Simulation summary

At the HSE12s level, Ru substituting for Fe (RuFe) in CFe2Sn2Y2 in #12 (1 in every 8 substituted) shows a density of states within about 0.4 eV of the Fermi level of 0.393 states/eV per atom.
At the PBEsol level, the (10-10) surface of Sr6Pt2Pd in P-31m (12.7 Å film) shows a work function of 2.76 eV.
At the AM05 level, a neutral Y-on-Al antisite (YAl) in AlPd2Y in #194 (supercell size: 32 atoms, reference: pure elements) (remark: doubtful: it includes the strain energy of another functional's geometry) shows a formation energy of 0.77 eV.
At the HSE06 level, a (001)-oriented AgSr4 surface in #87 (slab thickness = 4.0 Å) (remark: doubtful) shows an electron affinity of 2.55 eV.
At the r2SCAN level, Hf substituting for Sr (HfSr) in As3Cu4GeSr2 in #21 (1 in every 6 substituted) shows a lattice constant a of 5.961 Å, a lattice constant b of 5.916 Å, a lattice constant c of 10.36 Å, a mean distance from the doped site to its 16 nearest neighbours of 3.283 Å and a change in volume per atom of -1.248 %.
At the vdW-DF2 level, a neutral La vacancy defect (VLa) in LaPd4Sr3 in #123 (simulation box of 32 atoms) shows a density of states within about 0.4 eV of the Fermi level of 0.337 states/eV per atom.
At the WC level, C substituting for B (CB) in BPd2 in #58 (1 in every 8 substituted) shows a density of states within about 0.4 eV of the Fermi level of 0.271 states/eV per atom.
At the SevenNet-l3i5 (machine-learned potential) level, As2In4PSb in #121 shows an elastic constant C44 of 25.60 GPa, a Poisson's ratio (Hill average) of 0.296, a Vickers hardness (empirical estimate) of 3.229 GPa, a longitudinal speed of sound in a polycrystal of 3.761 km/s, a transverse speed of sound in a polycrystal of 2.025 km/s and an elastic Debye temperature of 215.8 K.
At the SCAN level, HfTi3Ni2Si4 in Amm2 shows a density of states within about 0.4 eV of the Fermi level of 0.496 states/eV per atom.
According to HSE06+D3(BJ), P substituting for S (P_S) (site 1 of 5) in S5Se3V2W2 in #156 (dopant: P, 20%) has a net spin moment of the cell of 1.057 μB and a largest spin moment on one atom of 1.119 μB.
According to r2SCAN, MoNb3 in #225 has a lattice constant a of 6.511 Å.
At the r2SCAN+SOC level, GeLaZr in #139 shows a density of states within about 0.4 eV of the Fermi level of 1.188 states/eV per atom.